Calculated properties

Compound; Symmetry; Case; Functional; Remark; Result
β-Si3N4(0001) with 6.0 NH2 and 6.0 NH per nm²; -; "band of the bend of CH bonded to two C (mixed with the skeletal bend at C bonded to two C and Si; the 8th highest in wavenumber of 9 such; one mode per cell) at the reacting site after the step N-H* + SiPh(OMe)3 → N-SiPh(OMe)2* + MeOH, 1.5 nm² cell"; r2SCAN+rVV10; "such values missed their lab check in r2SCAN+rVV10; the product may have lower forms"; harmonic vibrational frequency 753 cm-1
near-interface Ge dangling bond with two Si and one Ge back-bonds at SiO2 on strain-relaxed Si0.5Ge0.5(001); -; 0.5 Å into the Si0.5Ge0.5 from interface 2, total charge 0, reaction: Ge-H → bare Ge + H in a nearby bond; HISS; "one path at one site in one model; the products have a lower arrangement; the same calculation in HSE06 missed its lab check"; ΔE_rxn 2.15 eV
amorphous SiO2 with 4.1 OH per nm²; -; "band of the Si-O stretch of O bonded to Ru and Si (the higher in wavenumber of 2 such; one mode per cell) at the reacting site after the step O-H* + O-Ru(C5H5)* → (O)2Ru* + CpH (earlier: RuCp2 binds at O-H and loses Cp as CpH), 1.5 nm² cell"; r2SCAN+rVV10; "not checked against measurements; one small patch, and a learned potential made the glass; the product may have lower forms"; surface-normal component of the infrared intensity per cell 160 km/mol
4H-SiC; P6_3mc; point defect Be(C), 4H polytype, charge -2, on the C site with 4 Si at 1.89 Å, atom: C with 4 Si at 1.84 to 1.91 Å, 3.1 Å from the defect; r2SCAN ΔSCF; "such values missed their lab check; metastable, as the same atoms form a lower defect"; "C 1s BE shift referenced to the same crystallographic site in the pristine host -0.98 eV; ΔEB(C 1s) relative to the perfect-crystal C site average -0.96 eV; initial-state C 1s binding-energy shift with respect to the corresponding site in the pristine crystal -0.94 eV; final-state contribution to the C 1s core-level shift relative to the same site in the perfect crystal -0.04 eV"
gas-phase dissociative ionization e⁻ + Co(CO)2(NO)(PMe3) → Co(CO)(NO)(PMe3)⁺ + CO + 2 e⁻; -; -; ωB97M-V//ωB97X-D3(BJ); "not checked against measurements; far from the other functionals; spin-contaminated"; thermodynamic threshold (T = 0 K) 7.58 eV
amorphous phase of In-Ga-Zn-O with 4:1:1 cation stoichiometry; -; "Zn atom (neighbours O at 1.88, 1.90 and 2.05 Å; nearest metal In at 2.90 Å; 1.92 Å from the defect) at an O vacancy with one H 3.5 Å away (charge 0; as H on metal; the missing O was bonded to 2 In, 1 Ga and 1 Zn; the metals nearest to the vacant site are Zn at 1.9 Å, In at 1.9 Å, Zn at 2.7 Å, In at 2.7 Å and In at 3.5 Å)"; HSE06 on r2SCAN geometries; "not checked against measurements; a learned potential made the glass; it may ionize in a larger cell; the isotropic part lacks core polarization; this form is never the stable one in HSE06"; "isotropic HFCC of ⁶⁷Zn 213 MHz; principal value of A(⁶⁷Zn) with the smallest magnitude 202 MHz; intermediate-magnitude principal value of the ⁶⁷Zn hyperfine tensor 205 MHz; largest-magnitude principal value of the ⁶⁷Zn hyperfine tensor 232 MHz"
C-type Y2O3; -; nearest-neighbor Ge(Y)–Zr(Y) pair, charge 0, on the Y site with 6 O at 2.28 Å and the Y site with 6 O at 2.25 to 2.33 Å, atom: Zr with 6 O at 2.00 to 2.30 Å, part of the defect; DFT-r2SCAN; -; ground-state partial charge on zirconium from Bader analysis 2.61 e
In-Zn-O in the amorphous phase (In:Zn at. ratio 1:2); -; "O atom (bonded to 1 In and 3 Zn; 3.22 Å from the defect) at an O vacancy holding one H (charge +1; as H on metal; the missing O was bonded to 4 Zn; nearest metals Zn at 1.8 Å, Zn at 1.8 Å, Zn at 2.0 Å, Zn at 2.4 Å and Zn at 3.1 Å)"; DFT-r2SCAN; "such values missed their lab check; a learned potential made the glass"; "¹⁷O NMR quadrupolar coupling parameter C_Q 3.38 MHz; ηQ 0.30"
diamond cubic Si; -; nearest-neighbor Ga(Si)–Cr(i) pair, ground-state structure at each charge state q; DFT-HSE06; -; "relaxation volume for q = +1, EF at the VBM 11.4 Å³; defect relaxation volume in charge state +1 at EF = E_CBM 8.5 Å³; biaxial strain coefficient of the defect formation energy ((001) plane, tensile positive), lowest value over all orientations, charge state +1, Fermi energy at the valence-band edge -108 meV/%; upper bound over defect orientations of the formation energy change per unit tensile biaxial strain in the (001) plane, charge +1, Fermi level at VBM -48 meV/%; dE_f/dε for uniaxial stress ∥ [110] (ε > 0 in tension, q = +1, EF = E_VBM, min. over orientations) -58 meV/%; strain coefficient of the formation energy (tension positive) for uniaxial loading along [110] with free lateral relaxation, most positive over orientations, charge +1, Fermi level at EV -7 meV/%"
single interstitial In atom in a-Ti35Al15N50; -; relaxed from the largest voids, site-averaged; RPBE on r2SCAN geometries; "the same calculation in r2SCAN missed its lab check; a learned potential made the glass; other atoms move most in some hops; single hops understate the barrier to diffusion"; "minimum migration energy for one hop 1.31 eV; saddle-point energy of the lowest-barrier hop relative to bulk In 3.84 eV"
clean Pd(111); -; reaction TiCl4 → TiCl3* + Cl* (dissociative adsorption), periodic surface cell, 1.05 nm²; r2SCAN+rVV10; "not checked against measurements; r2SCAN+rVV10's magnetism here may be an artefact"; "ΔE_ads before reaction (negative if bound) -2.18 eV; ΔE_rxn from the separated reactants to the product -2.26 eV; reaction energy at the most stable site found, from separated reactants to product -2.41 eV"
tetragonal SrTiO3; I4/mcm; W on Ti's site, charge +1, spin 1/2, about C1 symmetry, nucleus: Ti with 6 O at 1.89 to 2.00 Å, 3.92 Å from the atom with the most spin; DFT-HSE06; "hardly checked against measurements for such a metal; some of the distortion may be the host's own; the orbital term is left out, and may be large"; A_dip(⁴⁷Ti) (A∥ = A_iso + 2A_dip) 1.25 MHz